Computed values

With DFT (PBEsol), we obtain for Pb₄S₂SeTe (#99) a formation enthalpy of -0.47 eV atom⁻¹.
Calculations on MgTiCu4 (F-43m) with vdW-DF-C09 (remark: doubtful: it includes the strain energy of another functional's geometry) yield a formation enthalpy of -0.06 eV atom⁻¹.
Calculations on ordered K₀.₅Li₀.₅F (#12) with DFT (PBEsol) yield a formation enthalpy of -2.74 eV atom⁻¹.
With r2SCAN meta-GGA, we obtain for CoNiTe₄ (#14) a formation enthalpy of -0.14 eV atom⁻¹.